1. CaAgZnAl₂ intermetallic (Imm2): DFT (r2SCAN) V/N 20.1 Å³/atom
2. Cd₂HgS₂Te (Imm2): hybrid DFT (HSE06) E_f -0.55 eV per atom
3. YTiZr intermetallic (P3m1), fixed YScZr cell: DFT (r2SCAN) in-plane ρ0 × λ (⊥ c) 11.28 10⁻¹⁶ Ω m², ρλ figure of merit for c-axis transport 16.46 10⁻¹⁶ Ω m²
4. Lu₄SnC₂Sb (P6̄m2), fixed Sc₄SnC₂Sb cell: hybrid DFT (HSE06) electronic density of states near the Fermi level (within about 0.2 eV) 0.240 states/eV per atom
5. Sr₂NiZnN (strontium nickel zinc nitride) (P4/mmm): DFT-PBEsol (remark: without LO-TO splitting) top zone-centre optical mode 764 1/cm
6. ReInAl2 (I4/mmm): hybrid DFT (HSE06) electronic density of states near the Fermi level (within about 0.2 eV) 0.226 states/eV per atom, average Fermi velocity 5.159 10⁵ m/s, Voigt–Reuss–Hill shear modulus 65.70 GPa, E_VRH 172.6 GPa, elastic constant C11 215.9 GPa, elastic constant C12 168.9 GPa
7. CdLa2PbO6 (R3): DFT-PBEsol CBM effective mass 0.61 m0
8. RbKS (rubidium potassium sulfide) (Pnma): DFT (r2SCAN) computed energy gap 2.86 eV
9. K₂GeH₆ (P3̄m1): PET-OMat-S+D3(BJ) (machine-learned potential) (remark: without LO-TO splitting) top zone-centre optical mode 1625 1/cm
10. Ca₂PtAuP₂ (calcium platinum gold phosphide) (P6̄m2), biaxial ε∥ = +4.5%, (001) plane: optPBE-vdW V/N 22.1 Å³/atom
11. SrAl₂SiSn (P3m1): DFT (r2SCAN) lattice constant a 4.352 angstrom, c lattice constant 7.695 angstrom, mass density 3.793 g/cc, ⟨dNN⟩ 2.724 angstrom
12. GeSi9C2 (Pmm2): GFN1-xTB (tight binding) K0 116 GPa
13. MgLa₂Y intermetallic (P4mm): MACE-MPA-0 (machine-learned potential) Voigt–Reuss–Hill shear modulus 17.99 GPa, E_VRH 45.50 GPa, elastic constant C11 53.83 GPa, elastic constant C12 14.35 GPa, elastic constant C13 28.87 GPa, elastic constant C33 37.94 GPa
14. LiCuS (P-6m2): r2SCAN0 computed energy gap 1.67 eV; vs experiment: LiCuS (phase not stated): optical gap = 2.5 eV (forbidden direct transition assumed, sputtered film, optical transmission and reflection)
15. cristobalite-type PNO (I2₁2₁2₁), +1.6% [100] uniaxial strain: DFT-PBEsol softest optical mode frequency at q = 0 (negative if unstable) 209.8 1/cm, orientationally averaged electronic relative permittivity εr,∞ 3.210, direction-averaged n(0) 1.792
16. AlSnTe₃ (aluminum tin telluride) (P3̄1m), biaxial ε∥ = +1%, (0001) plane: r2SCAN+rVV10 strain along the (0001) plane normal -0.608 %
17. ZnAl2Te4 (Fd-3m): DFT (LDA) E_f -0.39 eV per atom
18. Zr₂MoRu intermetallic (Fm3̄m): hybrid DFT (HSE06) V/N 17.6 Å³/atom
19. Ge₂C (I4̄m2): GFN1-xTB (tight binding) V/N 16.1 Å³/atom
20. RbBC (P6₃/mmc): DFT (LDA) (remark: doubtful: it includes the strain energy of another functional's geometry) E_f 0.29 eV per atom
21. Ca₆GeO₈ (Fm3̄m): rigid-ion Morse (force field) K0 113 GPa
22. AgSnGaF₆ (silver tin gallium fluoride) (P312), biaxial ε∥ = -1%, (112̄0) plane: DFT-PBEsol softest optical mode frequency at q = 0 (negative if unstable) -34.34 1/cm, orientationally averaged electronic relative permittivity εr,∞ 3.166, direction-averaged n(0) 1.779
23. Li₇TaO₆ (lithium tantalum oxide) (R3): DFT-PBEsol softest optical mode frequency at q = 0 (negative if unstable) 181.5 1/cm, orientationally averaged electronic relative permittivity εr,∞ 3.481, direction-averaged n(0) 1.866, ne − no 0.045
24. TaNi₂Si₂ (tantalum nickel silicide) (I4/mmm): optB86b-vdW V/N 12.8 Å³/atom